Al6Pt2CaSr (space group Amm2, orthorhombic) by r²SCAN+SOC => formation enthalpy -0.73 eV/atom